With optB88-vdW//rev-vdW-DF2, we obtain for atomic I adsorbed on Si-terminated C54-TiSi2(111) (remark: the same calculation in rev-vdW-DF2 missed its lab check on binding energies) a free energy of adsorption with harmonic vibrational contributions at 200 °C and 10 Pa of -1.46 eV, a free energy of adsorption with harmonic vibrational contributions at 300 °C and 10 Pa of -1.26 eV and a free energy of adsorption with harmonic vibrational contributions at 400 °C and 10 Pa of -1.06 eV.